optB86b-vdW gives Pb$_3$InRu$_2$ in Fmmm, orthorhombic (remark: doubtful: it includes the strain energy of another functional's geometry) a mixing energy relative to RuIn$_2$ and RuPb$_2$ in the P4/mmm structure of 13.43 meV per atom.